{"compound": "reaction BCl2(NCO)(g) + e⁻ → BCl(NCO)⁺(g) + Cl(g) + 2e⁻", "method": "r²SCAN-D4//ωB97X-D3(BJ)", "remark": "not checked against measurements", "thermochemical onset at 0 K [eV]": 12.02}
{"compound": "non-crystalline InGaZnO4 formed by cooling at 3 kelvin per picosecond", "system": "Zn atom (bonded to 3 O; to 4 O without the defect; 1.93 Å from the defect) at an O vacancy (charge 0; the missing O was bonded to 1 Ga and 2 Zn; nearest metals Zn at 1.5 Å, Ga at 1.7 Å, Zn at 1.9 Å, Zn at 3.2 Å and Zn at 3.5 Å)", "method": "HSE06 on r²SCAN geometries", "remark": "such values missed their lab check; a learned potential made the glass", "⁶⁷Zn NMR quadrupolar coupling parameter C_Q [MHz]": -40.4}
{"compound": "an isolated pair of neutral Cs and La atoms", "system": "lowest electronic state found, the interaction energy over the bare nuclei's repulsion", "method": "scalar-relativistic r²SCAN", "remark": "not checked against measurements; r2SCAN's free La atom has a configuration that isn't the lowest in CCSD(T)", "screening function at r = 3.25 Å": -3.57e-05}
{"compound": "alpha-aluminum(III) oxide", "space_group": "R-3c", "system": "carbon incorporated on the aluminum sublattice complexed with an oxygen self-interstitial, charge +2, spin 1/2, about C1 symmetry, nucleus: Al with 6 O at 1.85 to 1.99 Å, 1.86 Å from the atom with the most spin", "method": "HSE06", "remark": "the isotropic part lacks core polarization", "smallest-magnitude principal value of the ²⁷Al hyperfine tensor [MHz]": -16.6, "principal ²⁷Al hyperfine coupling of second-largest magnitude [MHz]": -21.1, "principal ²⁷Al hyperfine coupling of largest magnitude [MHz]": -21.2}
{"compound": "MoAl5", "space_group": "R-3c", "system": "aluminum self-interstitial", "method": "RPBE", "remark": "not checked against measurements", "defect formation energy (effective), E_f^eff, for the on-stoichiometry crystal at 300 °C [eV]": 4.28}
{"compound": "3C-carborundum", "space_group": "F-43m", "system": "scandium incorporated on the silicon sublattice, 1E20 defects/cc, defect charge -1, free-carrier scattering off", "method": "HSE06 (partly with r²SCAN force constants) + T-matrix and Boltzmann transport", "remark": "the same calculation in r2SCAN missed its lab check on dopants that give free carriers; from a small supercell, whose images affect the defect strongly", "⟨τph-def⁻¹⟩ at 2 THz (mass difference only) [ns⁻¹]": 0.025, "⟨τph-def⁻¹⟩ at 3 THz (mass difference only) [ns⁻¹]": 0.15, "⟨τph-def⁻¹⟩ at 4 THz (mass difference only) [ns⁻¹]": 0.56, "⟨τph-def⁻¹⟩ at 6 THz (mass difference only) [ns⁻¹]": 5.3, "⟨τph-def⁻¹⟩ at 8 THz (mass difference only) [ns⁻¹]": 37, "⟨τph-def⁻¹⟩ at 12 THz (mass difference only) [ns⁻¹]": 28}
{"compound": "oxygen vacancy in amorphous In–Ga–Zn–O (In:Ga:Zn = 4:1:1)", "system": "sample #3, 174 atoms", "method": "r2SCAN", "remark": "a learned potential made the glass; not checked against measurements", "mean O-site energy relative to the most stable form identified, over all O sites, +2 charge state, local relaxations only [eV]": 1.22, "standard deviation of the energy among all O sites at charge state +2 after local relaxation only [eV]": 0.59}
{"compound": "tungsten (110) surface with adsorbed Al(CH3)", "system": "1.14 nm² surface supercell", "method": "rev-vdW-DF2", "remark": "a forced packing, past saturation", "electron work function at a surface coverage of 11.4 nm⁻² [eV]": 4.57, "mean Bader partial charge summed over each adsorbate, at 11.4 adsorbates per square nanometer [e]": 0.61, "electron work function at a surface coverage of 12.3 nm⁻² [eV]": 4.20, "mean Bader partial charge summed over each adsorbate, at 12.3 adsorbates per square nanometer [e]": 0.66}
{"compound": "chlorinated monoclinic HfO2(-111) surface at a Cl coverage of 9.2 nm⁻²", "system": "reaction Hf* + 4 Cl* + CO(g) → Hf vacancy + HfCl4(CO)(g) at a top Hf atom (originally bonded to 4 O and 3 Cl), surface unit cell of 1.31 nm²", "method": "HSE06-D3(BJ)//r²SCAN+rVV10", "remark": "not checked against measurements; includes the strain of a crowded layer; may include a rearrangement of the surface", "overall ΔE per removed atom [eV]": 1.58}
{"compound": "HCHO* → CH2* + O* on the Si-terminated NbSi2(10-12) surface", "method": "harmonic transition-state theory on RPBE//rev-vdW-DF2", "remark": "the surface itself rearranges", "log10 of the forward rate constant in s⁻¹ at 200 °C": 4.4, "log10 of the forward rate constant in s⁻¹ at 300 °C": 6.0, "log10 of the forward rate constant in s⁻¹ at 400 °C": 7.1, "log10 of the reverse rate constant in s⁻¹ at 300 °C, per site at unit coverages": -6.5, "log₁₀ of the surface reaction probability per collision from the gas phase at 300 °C": -2.7}
{"compound": "a-SiO2 in the dried state (surface concentration of free OH: 1.4/nm²) with Si sites that are strained and exposed", "system": "reaction O-H* + Ru(tmm)(CO)3 → O-Ru(CO)3(tmm·H)* (Ru(tmm)(CO)3 = tricarbonyl(trimethylenemethane)ruthenium) at a full inhibitor layer of aniline (bound by aniline → C6H6N* + H*; 1.4 per nm²), lateral cell area 1.45 nm², under 10 Pa of gas", "method": "transition-state theory on HSE06-D3(BJ)//r²SCAN+rVV10", "remark": "not checked against measurements; a higher saddle may lie on the way; an unconfirmed saddle; one patch of a glass that a learned potential made; the product can fall back, so it assumes a further step that takes 1 s; the slab has a lower form; with estimated vibrations", "common logarithm of the net per-site reaction rate in s⁻¹ at 150 °C, competition from other reactions ignored": -8.5, "common logarithm of the net per-site reaction rate in s⁻¹ at 250 °C, competition from other reactions ignored": -9.4, "common logarithm of the net per-site reaction rate in s⁻¹ at 350 °C, competition from other reactions ignored": -10.1}
{"compound": "rhodium aluminide", "space_group": "Pm-3m", "system": "[001](110) slip, 3% compressive strain normal to the plane, including the work done against the constant normal stress", "method": "r2SCAN", "remark": "not checked against measurements", "unstable SFE with out-of-plane relaxation only [mJ/m²]": 1936, "normalised shear displacement at the peak of the γ-line, out-of-plane relaxation only": 0.5, "theoretical shear strength from the maximum slope of the γ-surface slip path, with relaxation only perpendicular to the slip plane [GPa]": 20.59}
{"compound": "amorphous Ta2O5 film surface with an areal OH density of 4.7/nm²", "system": "reaction HfCp2Cl2 → Hf(C5H5)2Cl* + Cl* (HfCp2Cl2 = dichlorobis(cyclopentadienyl)hafnium), 1.27 nm² surface unit cell", "method": "ωB97M-V//r²SCAN+rVV10", "remark": "r2SCAN+rVV10 missed its lab check on barriers; one patch of a glass that a learned potential made; the slab has a lower form", "barrier height measured from the adsorbed state [eV]": 0.49, "energy of the transition state with respect to the separated reactants [eV]": -1.11}
{"compound": "amorphous In-Ga-Zn oxide (In:Ga:Zn = 1:3:6)", "system": "Zn atom (bonded to 4 O; 2.65 Å from the defect) at interstitial H (charge -1; as a hydroxyl; nearest metals Ga at 2.4 Å, Zn at 2.6 Å, In at 2.7 Å, In at 2.7 Å and Zn at 3.0 Å)", "method": "r2SCAN", "remark": "not checked against measurements; a learned potential made the glass; metals trap two of the electrons, and in HSE06 such forms are almost never as stable as charge +1; without the cell's charged background, about 0.2 eV higher per unit of positive charge; with the core hole its sign may differ", "ΔEB(Zn 1s, initial state) with respect to the pristine-film Zn average [eV]": 0.12, "initial-state Zn 1s core-level binding energy shift relative to the same atom in the defect-free structure [eV]": 0.09}
{"compound": "formation of [Co(C2H3O2)2(H2O)4] from [Co(C2H3O2)(H2O)5]⁺ and C2H3O2⁻ in aqueous solution with loss of H2O", "system": "ligand, in any protonation state: acetate", "method": "ωB97M-V/C-PCM//B3LYP-D4 with no outer waters", "remark": "the same calculation in ωB97M-V/SMD missed its lab check", "log10 of the association constant at 25 °C": 9.0}
{"compound": "YAG (yttrium aluminium garnet)", "system": "chlorine incorporated on the oxygen sublattice", "method": "DD-RSH-CAM", "remark": "a lower state may be missing; a charge may not be stable; this method missed its lab check on levels", "ZPL energy for hole capture by the 0 charge state [eV]": 7.21, "relaxation energy for hole capture in charge state 0 [eV]": 1.06, "average phonon energy for hole capture in charge state 0 [meV]": 63, "lower bound to the Huang-Rhys S factor for hole capture at a centre in charge state 0": 16.8, "ΔEb (classical, nonradiative hole capture, q = 0) [eV]": 8.92, "photoluminescence peak energy for radiative recombination of a valence-band hole with the defect in charge state 0 [eV]": 6.15}